Calculated properties

1. 4H-SiC, aluminum-oxygen pair (Al_{Si}–Oᵢ), 4H structure, charge state +1, at the silicon site coordinated by 4 C at 1.88 to 1.89 Å and the carbon site coordinated by 4 Si at 1.88 to 1.90 Å: r2SCAN meta-GGA average partial charge from Bader analysis of 2 silicon atoms 3.0 Å away from the defect center 2.75 e, average partial charge from Bader analysis of 2 carbon atoms 3.3 Å away from the defect center -2.72 e, average partial charge from Bader analysis of 2 silicon atoms 3.6 Å away from the defect center 2.75 e, average partial charge from Bader analysis of 2 carbon atoms 3.7 Å away from the defect center -2.74 e, Si Bader charge (one atom, 3.8 Å from the defect center) 2.70 e, average partial charge from Bader analysis of 2 carbon atoms 4.3 Å away from the defect center -2.67 e